Simulation summary

With PBEsol, we obtain for the (010) face of monoclinic NiCoHfSi₂ (C2/m, monoclinic) (5.5 Å film) a workfunction of 4.69 eV.

Calculations on the (010) face of orthorhombic PtSi (Pnma, orthorhombic) (5.4 Å film) with PBEsol yield a workfunction of 4.88 eV. In the lab, PtSi (Pnma) shows a work function of 5.4 eV (approximate mid-value of reported values).

With PBEsol, we obtain for the (110) surface of LaPtGe (I41md) (6.0 Å film) a workfunction of 3.57 eV.

With PBEsol, we obtain for the (110) face of TiN (7.5 Å film) a workfunction of 3.14 eV. In the lab, TiN (Fm-3m) shows a work function of 4.7 eV.

With PBEsol, we obtain for the (110) face of monoclinic WVSi₄ (C2/m, monoclinic) (11.7 Å film) a workfunction of 5.00 eV.

With r2SCAN, we obtain for the (100) face of tetragonal PaSb₂ (P4/nmm, tetragonal) (4.3 Å film) a workfunction of 4.94 eV.

Calculations on the (010) surface of FeAs2 (Pnnm) (8.8 Å film) with rSCAN (remark: doubtful) yield a workfunction of 5.18 eV.

Calculations on the (110) surface of ZrPdSn (F-43m) (8.9 Å film) with PBE yield a workfunction of 3.89 eV.

With PBEsol, we obtain for a 2D slab of Fe₂PCl (remark: doubtful) a workfunction of 5.49 eV.

With WC, we obtain for the (110) face of tetragonal Al₂GaScP₄ (P4/mmm, tetragonal) (7.7 Å film) a workfunction of 4.63 eV.

Calculations on boron on a lattice site (BC) in a sheet of C (3.12% B) with PBE yield a workfunction of 5.13 eV.

With PBE, we obtain for the (101̄0) face of trigonal Sn₂CuAu (P3̄m1, trigonal) (7.5 Å film) a workfunction of 4.17 eV.

Calculations on the (112̄0) face of hexagonal W₂TiCN₂ (P6̄m2, hexagonal) (8.6 Å film) with r2SCAN yield a workfunction of 4.49 eV.

With LDA, we obtain for the (001) surface of TiAl4 (Immm) (7.0 Å film) a workfunction of 4.66 eV.

With LDA, we obtain for the (100) face of orthorhombic MoWNb (Fmm2, orthorhombic) (8.0 Å film) a workfunction of 3.70 eV.

With MS2, we obtain for a (110) thin film of TaTe₄ (about 9 Å thick) a workfunction of 4.09 eV.